Computed values

With GGA-PBEsol, we obtain for the (001) surface plane of hafnium tantalum carbide (Hf2TaC3) [Immm] (14.5 Å thick) a work function φ of 3.4 eV.
With GGA-PBE, we obtain for a TiGeSi(001) slab [C2/c] (4.4 Å thick) a work function φ of 3.9 eV.